formula; system; method; remark; activation barrier (from the adsorbed state) [eV]; transition-state energy (relative to the separated reactants) [eV]; overall barrier (largest rise from any state to a later one, desorption included) [eV]
α-cristobalite SiO2(101) with a single-silanol density of 4.9 nm⁻²; "reaction O-AlCl2* + N2H4 → O-AlCl(NHNH2)* + HCl (co-reactant's ligand exchange; following O-H* + AlCl3 → O-AlCl2* + HCl; the grafted Al is bonded to one O and one OH of the surface), 1.63 nm² cell"; HSE06-D3(BJ)//r2SCAN+rVV10; "r2SCAN+rVV10 missed its lab check on barriers; the products lie above the transition state; the saddle covers only part of the step"; 1.48; 0.22; 1.95